First-principles data

| Formula | Space group | System | Functional | Remark | Result |
|---|---|---|---|---|---|
| ordered Zr0.75Ti0.25N | #123 | neutral vacant zirconium site (VZr) (site 1 of 2), 32-atom supercell at +0.75% (001) epitaxial strain | r2SCAN+SOC | - | electronic DOS in a window of about ±0.4 eV centered on the Fermi energy 0.354 states/eV per atom |
| ordered Sn0.5Ge0.5O2 | #31 | neutral vacant tin site (VSn), supercell of 24 atoms | PBEsol | - | mean outward relaxation of the nearest neighbours around the defect 0.035 Å; maximum host-atom displacement 0.335 Å |
| α-Ti2O3 | - | (10-11) facet, 8.3 Å thick film | PBEsol | - | surface energy σ 1.79 J/m² |
| ordered SnS0.5Se1.5 | #6 | neutral native selenium interstitial (Se_i), supercell of 24 atoms | PBE+D3(BJ) | - | maximum host-atom displacement 0.606 Å |
| AlB2P2As | #156 | - | r2SCAN | - | electronic DOS in a window of about ±0.2 eV centered on the Fermi energy 0.203 states/eV per atom |
| AlCu | #166 | (11-20) facet, 5.5 Å thick film | PET-OMAD-S (machine-learned potential) | - | surface energy σ 1.39 J/m² |
| Ge5Si7 | P3m1 | neutral Ge vacancy (site 1 of 5), 36-atom cell | PBEsol | doubtful: the moment doesn't fit the electron count, so bands are partly filled on this k-mesh | total spin magnetic moment of the cell 0.721 μB; largest local spin magnetic moment μ_spin 0.096 μB |
| δ-WN | - | phosphorus dopant on a nitrogen site (PN), substituted fraction x = 1/18 | PBEsol | - | electronic DOS in a window of about ±0.4 eV centered on the Fermi energy 0.489 states/eV per atom |